Within r²SCAN, the point defect Ti_Sc (site 2 of 2) in AlN3ScY [P1, no. 1] (1 out of 4) is found to have an energy of substitution of 0.8 eV.

A neutral S vacancy (site 1 of 7) in W4S7Se [Pm] (24-atom cell, from the pure elements) was studied in PBE+D3(BJ), where its defect formation energy equals 3.5 eV.

The (100) surface of Fe3Ni2 [C2/m] (17.4 Å film) was studied in PBEsol, where its work function equals 4.4 eV.

Pb5S4Se(11-20) [R-3m, no. 166] (8.6 Å slab) was studied in PET-MAD-S 1.6 (machine-learned potential), where its γ_surf equals 0.3 J/m².